{"formula": "Ta3Nb8", "sg": "C2/m, #12", "case": "(001) surface, 12.4 Å film", "xc": "r2SCAN", "WF [eV]": 3.77}